Zr4CuC2N (#166), (11-20) slab, 8.2 Å thick
functional: MACE-MPA-0 (machine-learned potential)
surface energy: 2.30 J/m²